Computed values

Formula, System, Method, Remark, Result
amorphous-phase TiSi2O6, "reaction Si-O + H2O → Si-OH + H-O of one molecule with one Si-O bond, for one 1.61 Å Si–O bond chosen for a low-energy transition state, attacked Si bonded to 4 O, leaving O bonded to 1 Si and 2 Ti at 111° and 138° to that bond", transition-state theory on r²SCAN+rVV10, "not checked against measurements; a learned potential made the glass; other bonds change too; includes the molecule's move from another atom, where it may react more easily; the attacked bond doesn't fully break; no tunnelling or back reaction", "log10 of the attempt frequency in s⁻¹ at 25 °C, including the zero-point energy factor 13.4; log10 of the attempt frequency in s⁻¹ at 400 °C, including the zero-point energy factor 13.2; log10 of the attempt frequency in s⁻¹ at 900 °C, including the zero-point energy factor 13.2"
amorphous oxide with a metal composition of In:Ga:Zn = 1:2:1, nearest metal to an H on metal at interstitial H (charge -1), r²SCAN ΔSCF, not checked against measurements; a learned potential made the glass; most sites include a lasting rearrangement of the glass; most sites probably have a lower form, site-to-site variation (1σ) in the Ga 2p core-level shift across the 15 sites where the atom in question is Ga 0.32 eV; site-to-site variation (1σ) in the Zn 2p core-level shift across the 12 sites where the atom in question is Zn 0.27 eV